First-principles data

ordered As$_{2}$S$_{1.5}$Te$_{1.5}$ [C2/m] by PET-OMAD-S (machine-learned potential) (remark: doubtful: it includes the strain energy of another functional's geometry) => ΔH$_{f}$ -0.02 eV per atom
YSc$_{4}$InN$_{6}$ [Cm] by LDA (remark: doubtful: it includes the strain energy of another functional's geometry) => ΔH$_{f}$ -1.83 eV per atom
AuGaTe$_{2}$ [P$\bar{6}$m2] by PBE+D3 (remark: doubtful: it includes the strain energy of another functional's geometry) => ΔH$_{f}$ 0.05 eV per atom
ordered NbAs$_{0.25}$P$_{0.75}$ [Cc], Cc-ordered, unlike-pair fraction 38% by PET-MAD-S 1.6 (machine-learned potential) => ΔH$_{f}$ -1.03 eV per atom
In5Ga3P3Sb5 [Pm] by r2SCAN => ΔH$_{f}$ -0.23 eV per atom
Pd2CoNiGe2 [P-6m2] by MACE-MPA-0 (machine-learned potential) => ΔH$_{f}$ -0.27 eV per atom
WRe3S4Te4 [R3m] by PBE (remark: doubtful: it includes the strain energy of another functional's geometry) => ΔH$_{f}$ -0.40 eV per atom
In2GaAlO6 [R3] by PBEsol => ΔH$_{f}$ -2.08 eV per atom
HfCr$_{2}$ [P6$_{3}$/mmc] by r2SCAN => ΔH$_{f}$ 0.11 eV per atom
ZrSi$_{4}$C$_{3}$Ge$_{2}$ [P3m1] by PBE => ΔH$_{f}$ 0.05 eV per atom
Zr2CoNiIn [Cmmm] by vdW-DF2 (remark: doubtful: it includes the strain energy of another functional's geometry) => ΔH$_{f}$ -0.27 eV per atom
Sr$_{2}$HfTiO$_{6}$ [Pmm2] by PBE (remark: doubtful: it includes the strain energy of another functional's geometry) => ΔH$_{f}$ -3.27 eV per atom
anti-Ruddlesden-Popper Sr$_{4}$Sb$_{2}$O [I4/mmm] by SevenNet-l3i5 (machine-learned potential) => ΔH$_{f}$ -1.59 eV per atom
ordered Hf$_{1.5}$Ti$_{1.5}$N$_{2}$ [R32] by vdW-DF-cx (remark: doubtful: it includes the strain energy of another functional's geometry) => ΔH$_{f}$ -1.75 eV per atom
Ni$_{2}$AgAl [Fm$\bar{3}$m] by PBEsol => ΔH$_{f}$ -0.21 eV per atom
Mg$_{2}$Zn$_{2}$Se$_{3}$Te [P3m1] by PBE => ΔH$_{f}$ -0.85 eV per atom
InS [P63/mmc], started as P63/mmc by PET-OMat-S (machine-learned potential) (remark: doubtful: it includes the strain energy of another functional's geometry) => ΔH$_{f}$ -0.53 eV per atom; vs observed: InS (Pnnm): formation enthalpy = -138.1 kJ/mol (298.15 K)
ordered Ge$_{0.5}$Si$_{0.5}$C [I$\bar{4}$2d] by MS2 (remark: doubtful: it includes the strain energy of another functional's geometry) => ΔH$_{f}$ 0.07 eV per atom
BaPbHf$_{2}$O$_{6}$ [P4/mmm] by r2SCAN => ΔH$_{f}$ -3.19 eV per atom
TaSi$_{2}$CGe$_{2}$ [Cm] by r2SCAN => ΔH$_{f}$ 0.31 eV per atom
Ba$_{3}$HfZr$_{2}$O$_{9}$ [Cmmm] by PBEsol => ΔH$_{f}$ -3.46 eV per atom
InGa$_{3}$AlP$_{5}$ [R3m] by PBEsol => ΔH$_{f}$ -0.38 eV per atom
GdNi9Si2 [I41/amd] by PBE+U => ΔH$_{f}$ -0.47 eV per atom
zinc-blende Si$_{0.5}$Ge$_{0.5}$ by PBE => ΔH$_{f}$ 0.03 eV per atom
InSb3SeTe5 [Cm] by LDA => ΔH$_{f}$ -0.10 eV per atom
Co$_{9}$PtNi$_{2}$ [P4/mmm] by PBE => ΔH$_{f}$ -0.01 eV per atom
Sc$_{2}$AgGeN$_{4}$ [P$\bar{6}$m2] by PBEsol => ΔH$_{f}$ -0.64 eV per atom
KSrNbBiO$_{6}$ [F$\bar{4}$3m] by r2SCAN => ΔH$_{f}$ -2.35 eV per atom
InAlPBi [R3m] by PBEsol => ΔH$_{f}$ -0.07 eV per atom
HfMoPt$_{8}$ [P$\bar{1}$] by PBE (remark: doubtful: it includes the strain energy of another functional's geometry) => ΔH$_{f}$ -0.47 eV per atom
ordered GaAs$_{0.25}$Sb$_{0.75}$ [P3m1] by PBE => ΔH$_{f}$ -0.17 eV per atom
GaB3N2Sb2 [R3m] by vdW-DF-C09 (remark: doubtful: it includes the strain energy of another functional's geometry) => ΔH$_{f}$ 0.15 eV per atom